monoclinic zirconia (P2_1/c, no. 14), Cl incorporated on the O sublattice, charge +2, spin 1/2, on the O site with 3 Zr at a mean 2.09 Å, about C1 symmetry, nucleus: O with 3 Zr at 2.05 to 2.18 Å, 2.62 Å from the atom with the most spin by PBEsol on HSE06 geometries (remark: this charge is never the stable one) => isotropic hyperfine interaction with the oxygen-17 nucleus -8.44 MHz, A_dip(¹⁷O) (A∥ = A_iso + 2A_dip) -14.2 MHz, CQ(¹⁷O) -1.25 MHz, N↑ − N↓ in the atom's Voronoi cell 0.091 electrons
Y,Ta-codoped polar orthorhombic ZrO2 (Pca2₁) with 6.25% Y and 6.25% Ta on the cation sites, unstressed, a single quasi-random Zr28Y2Ta2O64 supercell, uniform P reversal in which polar and spacer layers trade places by r2SCAN meta-GGA (remark: not checked against measurements; another path to the same state is lower) => ΔEsw (switching barrier) 66.0 meV per formula unit
bare W(110), inhibitor layer of hexamethyldisilazane (bound by SiMe3(NHSiMe3) → Si2C6H18N* + ½ H2), 1.48 nm² cell, 0.7 molecules per nm² by r²SCAN+rVV10 => average carbon–tungsten distance for the bonds that attach the adsorbate to the surface 2.35 Å, average nitrogen–tungsten distance for the bonds that attach the adsorbate to the surface 2.38 Å, mean charge of a molecule's largest adsorbed fragment from Bader analysis -0.63 e, change in cell dipole moment relative to the uninhibited surface, positive with the positive end outward 1.00 e Å
Ba-substituted rutile TiO2 with interstitial hydrogen (8-f.u. supercell, 1 Ba_Ti, 2 H_i), most stable configuration found, fully relaxed cell, monoclinic Cm, parent rutile axes with a ≤ b, monodomain, constant strain, T = 0 K by r²SCAN+rVV10 with PBEsol's Born charges and ε∞ (remark: this method missed its lab check; the rutile cell is partly reconstructed; undoped rutile TiO2 comes out much too soft) => Tr(ε_static)/3 34.2, εa(0) 33.4, static dielectric constant along b 36.8, static permittivity parallel to the c axis 32.6
loss of Cl⁻ from ZrCl3(NC4H8) on gas-phase electron attachment to leave neutral ZrCl2(NC4H8), ligand: pyrrolidino by B2GP-PLYP-D3(BJ)//ωB97X-D3(BJ) (remark: not checked against measurements) => 0 K thermochemical threshold energy 1.57 eV
glassy Zr2Al2O7, one He atom, passing through one cell's bottleneck, a ring of 2 Al, 2 Zr and 4 O, centre 1.34 Å from the closest atom of the undisturbed matrix, closest approach of He to Al 1.83 Å by transition-state theory on r²SCAN+rVV10 (remark: not checked against measurements; a learned potential made the glass; bonds of the glass change; uncertain by an order of magnitude or more; a real film may be far more permeable) => log₁₀[P/(mol m⁻¹ s⁻¹ Pa⁻¹)] (that cell, dilute gas, 25 °C) -46.3, log₁₀[P/(mol m⁻¹ s⁻¹ Pa⁻¹)] (that cell, dilute gas, 200 °C) -34.2, log₁₀[P/(mol m⁻¹ s⁻¹ Pa⁻¹)] (that cell, dilute gas, 400 °C) -28.1
α-cristobalite-type SiO2(101) with a surface fluorine concentration of 4.9 × 10¹⁸ atoms m⁻², Al atom (bonded to 3 Cl, and to F of the surface) of intact adsorbed AlCl3, coverage 0.61 × 10¹⁴ cm⁻² by r²SCAN+rVV10 => shortest Al–Cl bond length 2.08 Å, d_max(Al–Cl) 2.10 Å, d(Al–F_surf) 1.98 Å, vertical offset Δz from the highest non-H atom of the pre-adsorption surface 1.4 Å
H-covered GaP(001)-2×2, reaction PH3(g) + H* → PH2* + H2(g) (exchange with a surface group; the molecule's H atom bonds to the surface group's H atom, and the rest of the molecule stays on the surface) at a surface P atom, a single H on every dimer, surface cell of 1.18 nm² by rev-vdW-DF2//r²SCAN+rVV10 (remark: not checked against measurements) => Ea (relative to the adsorbed state) 1.80 eV, ETS − E(separated reactants) 1.52 eV, Ea,rev (from adsorbed products) 1.30 eV, ΔE‡_overall, largest rise from any state to a subsequent one, desorption step included 1.80 eV
isolated neutral Li–Hf diatomic system, unrestricted formalism, lowest electronic state obtained by scalar-relativistic LDA (remark: unlike r2SCAN's) => excess of α over β electrons at an interatomic distance of 0.4 Å 1, excess of α over β electrons at an interatomic distance of 0.45 Å 1, excess of α over β electrons at an interatomic distance of 1.8 Å 1
amorphous InGaZnO4 generated with a cooling rate of 3 K/ps, Ga atom (with a share of the trapped electrons; neighbours O at 1.84, 1.86 and 1.92 Å; nearest metal In at 2.63 Å; 1.71 Å from the defect) at an O vacancy holding one H (charge -1; as H on metal; the missing O was bonded to 2 In, 1 Ga and 1 Zn; nearest metals Zn at 1.7 Å, Ga at 1.7 Å, In at 2.0 Å, In at 2.3 Å and Zn at 3.2 Å) by r2SCAN meta-GGA (remark: not checked against measurements; a learned potential made the glass; it may ionize in a larger cell; metals trap two of the electrons, and in HSE06 such forms are almost never as stable as charge +1; without the cell's charged background, about 0.2 eV higher per unit of positive charge; with the core hole its sign may differ) => initial-state ΔBE(Ga 1s) vs. the Ga mean in the defect-free film 0.07 eV, initial-state Ga 1s core-level binding energy shift relative to the same atom in the defect-free structure 0.27 eV
Si2Cl6/Cl/Si0.5Ge0.5(100)-(2×1) with 1 ML Cl, i.e. one Cl per surface dimer atom, undissociated, 0.82 molecules/nm² by HSE06-D3//r²SCAN+rVV10 (remark: not checked against measurements; one random arrangement of the alloy) => adsorption energy, defined as E(adsorbate/surface) − E(surface) − E(free adsorbate) -0.52 eV
gaseous OsF3⁻, quintet, anion of: osmium trifluoride by r²SCAN-D4//ωB97X-D3(BJ) => quintet-to-triplet electronic energy change 0.28 eV